ZrTiPd2Sn2 (P-4m2) by MACE-MPA-0 (machine-learned potential) → mixing enthalpy with respect to F-43m TiPdSn and F-43m ZrPdSn 3.718 meV atom⁻¹